Computed values

Crystal; Space group; Case; Theory; Remark; Quadrupole coupling eQVzz/h of ¹¹⁵In [MHz]; Net spin on the atom (in its Voronoi cell) [electrons]
cubic indium(III) oxide; -; rhodium on the indium site (RhIn), charge +2, spin 1, on the In site with 6 O at a mean 2.18 Å, about Ci symmetry, nucleus: In with 6 O at 2.10 to 2.39 Å, 3.37 Å from the atom with the most spin, mean of 2 alike; DD-PBE0 on HSE06 geometries; -; -166; 0.005
monoclinic hafnia; -; titanium-indium pair (TiHf–InHf), charge 0, spin 1/2, about C1 symmetry, nucleus: In with 7 O at 2.10 to 2.40 Å, part of the defect, 2.34 Å from the atom with the most spin; DD-PBE0 on HSE06 geometries; a lower, rearranged state exists; 129; -0.003
IGZO; P2/m; nitrogen interstitial (Nᵢ), Ga and Zn ordered in rows, charge 0, spin 1/2, about Cs symmetry, nucleus: In with 5 O at 2.16 to 2.19 Å and 1 N at 2.18 Å, 2.18 Å from the atom with the most spin; r2SCAN on HSE06 geometries; -; 120; -0.004
wurtzite ZnO; P63mc; Cu on Zn's site next to In on Zn's site, charge +1, spin 1/2, about C1 symmetry, nucleus: In with 4 O at 2.03 to 2.06 Å, part of the defect, 3.39 Å from the atom with the most spin; r2SCAN on HSE06 geometries; -; -66.6; 0.000